Calculated properties

1. AlS2 in P-3m1, #164: rev-vdW-DF2 calculated bandgap 0.0 eV
2. LaWB4 in Pbam: r²SCAN formation energy -0.5 eV per atom